First-principles data

RPBE//rev-vdW-DF2 run on (CH3)2NNH2* → CH3N(CH2)NH2* + H* on Ru(0001) precovered with 5.9 CH3/nm², lateral cell area: 1.02 nm² (remark: the reactant is unbound in this method, so this means little) finished: activation barrier from the adsorbed reactant = 1.05 eV
r2SCAN+rVV10//rev-vdW-DF2 run on the reaction CHCCH* → CHC* + CH* on Ir(100) (remark: the same calculation in rev-vdW-DF2 missed its lab check) finished: activation barrier from the adsorbed reactant = 1.00 eV